Simulation summary

MACE-MPA-0 (machine-learned potential) predicts that a Cl-for-Se substitution in NbS$_{8}$Se$_{2}$Sn$_{4}$ (P-3m1, #164) (1 in 6) (remark: doubtful: it includes the strain energy of another functional's geometry) has a ΔE$_{sub}$ of -1.0 eV. HSE12 gives the (0 1 0) surface of AlMo$_{3}$V$_{3}$ (P-1, #2) (11.3 Å film) (remark: doubtful: it includes the strain energy of another functional's geometry) a surface energy of 2.9 J m-2. MACE-MPA-0 (machine-learned potential) predicts that MnCo3 (I4/mmm) has an enthalpy of formation of 0.0 eV atom⁻¹. vdW-DF gives the (10-10) surface of Au$_{2}$CuSc$_{3}$Zn$_{3}$ (P-62m, #189) (18.2 Å film) a density of states N(E) averaged over approximately E$_{F}$ ± 0.2 eV of 0.801 states/eV per atom.